First-principles data

an O vacancy near the interface of HfO2/SiO2 on Si0.75Ge0.25(001) strained to Si, 0.3 Å into the Si0.75Ge0.25 from interface 1, the upper (001) face of Si0.75Ge0.25 against SiO2, total charge 0, reaction: Si-Si + H2O → Si-OH + H-Si
functional: DFT-HSE06
remark: one path at one site in one model; the molecule starts bonded to another atom; not checked against measurements
forward reaction barrier: 3.30 eV
reaction energy: 1.61 eV

fourth transition state in the aqueous cleavage of the Si-Si bond of Si(OSiH3)2(SiH3)-SiH3 (a cluster model of silicon under its native oxide) by F⁻, 3 further explicit waters, etchant at 1 mol/L, associative path; at this point: H transfer
functional: ωB97M-V/SMD//B3LYP-D4
IAO atomic charge at the Si centre: 1.53 e
IAO charge on the leaving Si: -0.10 e

Ge on W's site in amorphous Ni55W45, mean over sites
functional: RPBE on r2SCAN geometries
remark: not checked against measurements; a learned potential made the glass; only 1 site gave a value
E<sub>sub</sub> (vs. bulk Ge and bulk W): -0.05 eV

Al (space group No. 225), He interstitial defect, preferred site, He(g) reference state
functional: RPBE on rescaled r2SCAN geometries
remark: not checked against measurements
energy of solution ΔE<sub>sol</sub> (ZPE not included): 3.62 eV
solution energy including r2SCAN zero-point energy: 3.71 eV